Computed values

According to EAM (force field), a (111)-oriented surface of palladium (8.9 Å film) has an E_surf of 1.51 J/m2. In the lab, Pd (fcc, Fm-3m) shows a mean surface energy of 2.1 J/m². According to SevenNet-l3i5 (machine-learned potential), Al4TaTi (Amm2) has a G_VRH of 35.75 GPa and a polycrystalline Young's modulus (Hill) of 97.85 GPa. According to LDA, a neutral Ca vacancy (next to 2 C, 6 Ca and 12 Si) in Ca2Si3C (R32) (24-atom cell) has a near-Fermi-level density of states (DOS, window half-width ≈ 0.4 eV) of 0.301 states/eV per atom. According to PBE, CdBrCl (Pmm2) (remark: doubtful: it includes the strain energy of another functional's geometry) has a formation energy referenced to the P-4m2 phases of CdCl2 and CdBr2 of 1.217 meV per atom.